Ti₄C₃(001) slab (#12) | r²SCAN | surface energy 2.43 J/m²
MoYO₃(121) slab (#62) | r²SCAN | surface energy 1.57 J/m²
ThTa2O7 (C2/m), (11-1) surface | r²SCAN | surface energy 0.99 J/m²
osmium monoboride(10-11) slab (#187) | r²SCAN | surface energy 3.42 J/m²
calcium carbonate(10-1) slab (#2) | r²SCAN | surface energy 0.55 J/m² [experiment: CaCO3 (R-3c): surface energy = 0.23 J/m² (single crystal, solid-vapour)]
MoNb₂O₈(100) slab (#1) | r²SCAN | surface energy 0.72 J/m²
hafnium tin carbide MAX phase(10-12) slab | GGA-PBEsol | surface energy 2.07 J/m²
C49-titanium disilicide(010) slab | r²SCAN | surface energy 1.80 J/m²
Ni₂Ca₅Sb(105) slab (#140), no spin | r²SCAN | surface energy 0.73 J/m²
TiPmSbO₆(10-11) slab (#149) | r²SCAN | surface energy 1.05 J/m²
In₃RhSc₄(001) slab (#123) | r²SCAN | surface energy 1.39 J/m²
AlSiCN(010) slab (#26) | r2SCAN+rVV10 | surface energy 2.20 J/m²